A Li_Cd center in monteponite (CdO) (1 out of 16) was studied in DFT (r2SCAN), where its electronic DOS in a window of about ±0.4 eV centered on the Fermi energy equals 0.423 states/eV per atom.

Within RPBE, wurtzite BP(11-20) (No. 186) (9.5 Å thick film) is found to have an ionization potential (IP) of 5.5 eV.

A neutral Y_Hf center (next to 2 Co) in Y3Hf3CoHg2 (No. 38) (periodic cell with 27 atoms) was studied in DFT (PBE), where its electronic DOS in a window of about ±0.4 eV centered on the Fermi energy equals 1.105 states/eV per atom.

Within DFT (PBE), an atomically thin sheet of TiSSe (remark: doubtful) is found to have a WF of 5.3 eV.

ordered Zn0.75Cd0.25Te0.75Se0.25 (No. 160) was studied in DFT (r2SCAN), where its calculated electronic band gap equals 1.4 eV.

Within DFT (LDA), hawleyite (CdS) is found to have a Hill-averaged shear modulus G_H of 18.35 GPa, a Young's modulus (Voigt–Reuss–Hill average) of 50.51 GPa, a stiffness matrix element C11 of 81.79 GPa, a stiffness matrix element C12 of 61.51 GPa, a stiffness matrix element C44 of 27.27 GPa and a Poisson's ratio ν_H in the Hill approximation of 0.377. In experiments on CdS (P63mc), the shear modulus is 15 GPa and the Young's modulus is 45 GPa. In experiments on CdS (hexagonal, P63mc), the Poisson's ratio is 0.38 (polycrystal, 293 K).

orthorhombic perovskite CsPbBr3(010) (9.3 Å thick film) was studied in PET-MAD-S 1.6 (machine-learned potential), where its surface energy equals 0.2 J m-2.

Within DFT (PBEsol), LuF3(11-20) (No. 164) (7.7 Å thick film) is found to have an ionization potential (IP) of 8.8 eV.

Within PET-OMat-S (machine-learned potential), a neutral H_i center in rock-salt SrS (S-rich environment, 32 atoms per supercell) is found to have a formation energy E_f of 1.6 eV.

Within DFT (LDA), ScInSi2O7 (C2) is found to have a bulk modulus B_0 of 174 GPa.

The (0001) surface of hcp Au (P63/mmc) (12.2 Å film) was studied in EAM (force field), where its surface energy equals 0.8 J m-2. As measured, Au (fcc, Fm-3m) has a mean surface energy of 1.4 J/m².

ordered BiSb3Se2.5S0.5Te3 (No. 6) was studied in HSE06@PBE, where its calculated electronic band gap equals 0.7 eV.

ordered Hf0.5Zr0.5Se2 (No. 12) was studied in HSE06@PBE (remark: doubtful: the step to a band edge, which was taken from another method's bands, may not hold here), where its calculated smallest valence-to-conduction band gap at the same k-point equals 0.946 eV.

Within DFT (PBEsol), Se substituting for As (site 2 of 4) in Sr3Ge2As4 (P21/c) (1 in 16) is found to have a substitution energy E_sub of -0.8 eV.

Within PBE+D3(BJ), an As_S center (site 3 of 3) in ordered MoS0.75Se1.25 (No. 156) (1 out of 9) is found to have a substitution energy E_sub of 1.8 eV.

Sn substituting for In (site 4 of 5) in In5AlN6 (Cm) (1 in 15) was studied in SevenNet-0 (machine-learned potential), where its substitution energy E_sub equals 0.0 eV.

Within PET-MAD-S 1.6+D3(BJ) (machine-learned potential), an atomically thin sheet of Bi2SbAsSeTe5 (No. 6) (thickness 1 layer) is found to have a cleavage energy E_cl of 0.4 J m-2.

The (11-20) surface of In2PSb (P3m1) (13.3 Å film) was studied in DFT (PBE), where its surface energy equals 0.3 J m-2.

Within MACE-MPA-0 (machine-learned potential), a neutral V_O center (next to 1 Al and 2 Sc) in ScAl3O6 (No. 8) (30-atom host supercell, chemical potentials taken from the elemental phases) is found to have a formation energy E_f of 7.2 eV.

Within DFT (r2SCAN), RhCo(10-10) (No. 166) (4.6 Å thick film) (remark: doubtful: it includes the strain energy of another functional's geometry) is found to have a surface energy of 2.3 J m-2.

A neutral V_Sb center (site 1 of 2) in ordered AlAs0.5Sb0.5 (No. 8) (periodic cell with 32 atoms) was studied in DFT (PBE), where its average outward relaxation of the first-neighbor shell around the defect equals -0.214 Å and its greatest distance moved by any host atom equals 0.689 Å.

The (001) surface of FeB-type TiSi (Pnma) (19.9 Å film) was studied in MACE-MPA-0 (machine-learned potential), where its surface energy equals 2.4 J m-2.

PdNiGeSi (No. 26) was studied in SevenNet-0 (machine-learned potential), where its bulk modulus B_0 equals 151 GPa.

An atomically thin sheet of ordered Hf0.5Zr0.5Se0.5S1.5 was studied in BLYP, where its calculated electronic band gap equals 0.9 eV.

Within DFT (PBE), the (100) surface of TaP2 (C2/m) (11.6 Å film) is found to have a WF of 3.8 eV.

Co substituting for Pd in PdNiSi2 (Pmn21) (1 in 8) was studied in PET-OMat-S (machine-learned potential), where its substitution energy E_sub equals -0.2 eV.

ScGa2Al3N6 (No. 1) was studied in MACE-MPA-0 (machine-learned potential), where its cell volume per atom equals 12 Å3/atom.

Within WC, Nb6AlSn (No. 200) is found to have an electronic DOS in a window of about ±0.4 eV centered on the Fermi energy of 1.198 states/eV per atom.

Within hybrid DFT (HSE06), NaCl-type NaI(001) (12.8 Å thick film) is found to have an electron affinity χ of 1.9 eV. Experiment gives NaI (Fm-3m) an electron affinity of 1.5 eV.

La3Sn7(100) (No. 65) (9.1 Å thick film) was studied in PW91 (remark: doubtful), where its electronic DOS in a window of about ±0.2 eV centered on the Fermi energy equals 0.484 states/eV per atom.

The (11-20) surface of In3PAsSb (P3m1) (6.5 Å film) was studied in SevenNet-l3i5 (machine-learned potential), where its surface energy equals 0.4 J m-2.

Within DFT (PBEsol), CuGaTe2(11-20) (No. 166) (6.0 Å thick film) is found to have a WF of 4.7 eV.